## Mo(110) with a terrace Cl density of 3.6 per nm², etch step *MoO2Cl + *Cl → MoO2Cl2(g) (the Mo is an adatom, and takes Cl from the terrace), cell area 1.12 nm²
RPBE//r2SCAN+rVV10 results
remark: not checked against measurements
ΔE_rxn (to separated products): 3.08 eV
reaction energy with the products still adsorbed: 0.50 eV
E_des of the gaseous product: 2.58 eV
energy change to the adsorbed product in its lowest-energy binding mode found: 0.42 eV
desorption energy of the gaseous product relative to its most stable adsorbed state found: 2.66 eV

## clean Ru(0001), reaction [C5H7O2]* + Ru(cymene)(chd) → [C5H7O2]Ru(cymene)* + chd (Ru(cymene)(chd) = (1,3-cyclohexadiene)(p-cymene)ruthenium) at a full inhibitor layer of acetylacetone (enol) (bound by Hacac → C5H7O2* + ½ H2; 2.5 per nm²), supercell area of 1.57 nm²
rev-vdW-DF2//r2SCAN+rVV10 results
remark: not checked against measurements; other bonds change too
overall energy change of reaction from isolated reactants to isolated products: 2.27 eV